DFT results

| compound | case | method | remark | ¹⁷O quadrupolar coupling constant C_Q [MHz] | EFG asymmetry parameter η |
|---|---|---|---|---|---|
| amorphous InGaZnO4 quenched at 3 K/ps | O atom (bonded to 1 Ga and 2 Zn; 3.01 Å from the defect) at interstitial H (charge -1; as a hydroxyl; nearest metals Zn at 2.5 Å, Ga at 2.7 Å, Ga at 2.8 Å, Zn at 2.8 Å and In at 2.9 Å) | DFT-r2SCAN | such values missed their lab check; a learned potential made the glass; metals trap two of the electrons, and in HSE06 such forms are almost never as stable as charge +1 | 5.40 | 0.34 |